With HSE06, we obtain for KAuSe$_{2}$ (P4/mbm, #127) a theoretical least direct gap of 1.82 eV.
Calculations on Na2PoI6 (P-31m) with HSE06 yield a theoretical least direct gap of 2.55 eV.
With r²SCAN, we obtain for Na2BiRuO6 (R-3) a theoretical least direct gap of 1.03 eV.
Calculations on RbTaO$_{3}$ (Amm2, #38) with r²SCANh yield a theoretical least direct gap of 4.30 eV, a theoretical band gap with spin-orbit coupling of 3.58 eV, a density of 7.92 g/cm³ and an energy above competing phases of 25 meV/atom.
Calculations on LiAuCl2 (P63/mmc) with HSE06 yield a theoretical least direct gap of 4.40 eV.
With r²SCAN+U+rVV10, we obtain for LiVCl$_{3}$ (P6$_{3}$/mmc, #194) a theoretical least direct gap of 3.32 eV.
Calculations on Na$_{2}$ZnSiS$_{4}$ (I$\bar{4}$, #82) with HSE06 yield a theoretical least direct gap of 4.43 eV.
Calculations on Zn$_{2}$PtO$_{4}$ (Imma, #74) with PBE yield a theoretical least direct gap of 0.97 eV.
Calculations on CaY2Se4 (C2/m) with HSEsol yield a theoretical least direct gap of 2.66 eV, a density of 4.51 g/cm³ and an energy above competing phases of -5 meV/atom. In experiments on CaY2Se4 (Yb3Se4 type), the density is 4.47 g/cm³ (X-ray).
With r²SCAN, we obtain for LaYCrN$_{4}$ (Cmcm, #63) a theoretical least direct gap of 0.96 eV.
Calculations on Sr$_{2}$CoO$_{3}$F (C222$_{1}$, #20) with r²SCAN yield a theoretical least direct gap of 1.17 eV.
Calculations on RbNaMg$_{2}$H$_{6}$ (P4/mmm, #123) with r²SCANh yield a theoretical least direct gap of 4.54 eV, a density of 2.17 g/cm³ and an energy above competing phases of 21 meV/atom.
Calculations on MnVO$_{2}$ (R$\bar{3}$m, #166) with r²SCAN+U yield a theoretical least direct gap of 1.58 eV.
Calculations on SrCuIO$_{6}$ (P2/m, #10) with r²SCAN yield a theoretical least direct gap of 0.75 eV.
With HSE06, we obtain for GaAlTe$_{2}$ (Pna2$_{1}$, #33) a theoretical least direct gap of 1.76 eV.
With HSE06, we obtain for CsGe (C2/c, #15) a theoretical least direct gap of 1.88 eV.
Calculations on PdF$_{2}$ (Pbca, #61) with HSE06 yield a theoretical least direct gap of 3.42 eV and a density of 5.43 g/cm³. In the lab, PdF2 (phase not stated) shows a density of 5.8 g/cm³ (293 K).
Calculations on SnI$_{2}$F$_{2}$ (Cmce, #64) with HSE06 yield a theoretical least direct gap of 1.34 eV.
With HSE06+D3, we obtain for AgInSnSe$_{4}$ (I$\bar{4}$, #82) a theoretical least direct gap of 1.59 eV, a density of 5.84 g/cm³ and an energy above competing phases of 8 meV/atom.
With HSE06, we obtain for Ca$_{2}$C$_{3}$ (C2/m, #12) a theoretical least direct gap of 2.00 eV.
With HSE06, we obtain for Zn(N$_{3}$)$_{2}$ (C2, #5) a theoretical least direct gap of 5.00 eV.
With HSE06, we obtain for RbSnIBr$_{2}$ (Pnma, #62) a theoretical least direct gap of 1.47 eV.
Calculations on YI$_{9}$ (R$\bar{3}$c, #167) with HSE06 yield a theoretical least direct gap of 2.31 eV.
Calculations on Mn2SnSe3S (Amm2) with r²SCAN yield a theoretical least direct gap of 0.66 eV.